{"compound": "K2AuI5", "space_group": "C2/m", "method": "vdW-DF-cx", "remark": "doubtful: it includes the strain energy of another functional's geometry", "E_f [eV per atom]": -1.13}
{"compound": "In2AsPS6", "space_group": "Imm2", "method": "GGA-PBEsol", "E_f [eV per atom]": -0.15}
{"compound": "B2Al3N5", "space_group": "Imm2", "method": "r²SCAN", "E_f [eV per atom]": -1.28}
{"compound": "MnCoSe2", "space_group": "P-4m2", "method": "HSE", "remark": "doubtful: it includes the strain energy of another functional's geometry", "E_f [eV per atom]": -0.59}
{"compound": "LiSr4Nb3O12", "space_group": "Im-3m", "method": "GGA-PBEsol", "E_f [eV per atom]": -2.91}
{"compound": "KLiCdO2", "space_group": "C2/m", "method": "GGA-PBEsol", "E_f [eV per atom]": -1.37}
{"compound": "Co3NiAg2Sb8", "space_group": "Cm", "method": "HSE", "E_f [eV per atom]": 0.07}
{"compound": "Ta3NbNi4", "space_group": "I4mm", "method": "RPA@r²SCAN", "E_f [eV per atom]": -0.21}
{"compound": "Zr4Sn", "space_group": "Imma", "method": "GGA-PBEsol", "E_f [eV per atom]": -0.27}
{"compound": "Hf2IrSi2", "space_group": "P4/mbm", "method": "MACE-MPA-0 (machine-learned potential)", "E_f [eV per atom]": -0.94}
{"compound": "ordered RbAl0.75In0.25BiH", "space_group": "P3m1", "method": "LAK", "remark": "doubtful: it includes the strain energy of another functional's geometry", "E_f [eV per atom]": -0.33}
{"compound": "Hf3Au5", "space_group": "P4/mmm", "method": "MACE-MPA-0 (machine-learned potential)", "E_f [eV per atom]": -0.52}
{"compound": "PbS2", "space_group": "Pa-3", "method": "MS2", "remark": "doubtful: it includes the strain energy of another functional's geometry", "E_f [eV per atom]": -0.29}
{"compound": "CeHg3", "space_group": "P63/mmc", "method": "HSE", "remark": "doubtful: it includes the strain energy of another functional's geometry", "E_f [eV per atom]": -0.61}
{"compound": "SrCa2Au", "space_group": "Pnma", "method": "PET-MAD-S 1.6 (machine-learned potential)", "E_f [eV per atom]": -0.48}
{"compound": "W3SiO8", "space_group": "C222", "method": "rev-vdW-DF2", "remark": "doubtful: it includes the strain energy of another functional's geometry", "E_f [eV per atom]": -2.06}
{"compound": "Na2ZnPH", "space_group": "P21/m", "method": "vdW-DF3-opt1", "remark": "doubtful: it includes the strain energy of another functional's geometry", "E_f [eV per atom]": -0.35}
{"compound": "NiAgCu2Al6", "space_group": "P3m1", "method": "r²SCAN+rVV10", "E_f [eV per atom]": -0.24}
{"compound": "Ba2TmCu3O6", "space_group": "P4/mmm", "method": "SevenNet-l3i5 (machine-learned potential)", "E_f [eV per atom]": -1.91}
{"compound": "PrFe2Si2", "space_group": "I4/mmm", "method": "MS0", "remark": "doubtful: it includes the strain energy of another functional's geometry", "E_f [eV per atom]": -0.49}
{"compound": "ordered Hf0.5Ti1.5Cu", "space_group": "P4mm", "method": "vdW-DF3-opt1", "remark": "doubtful: it includes the strain energy of another functional's geometry", "E_f [eV per atom]": -0.13}
{"compound": "MgTaNi2", "space_group": "P4/mmm", "method": "r²SCAN+rVV10", "E_f [eV per atom]": -0.15}
{"compound": "Fe2Ni3", "space_group": "C2/m", "method": "r²SCAN+rVV10", "E_f [eV per atom]": -0.07}
{"compound": "Nb2IrPd", "space_group": "P4/mmm", "method": "rev-vdW-DF2", "remark": "doubtful: it includes the strain energy of another functional's geometry", "E_f [eV per atom]": -0.43}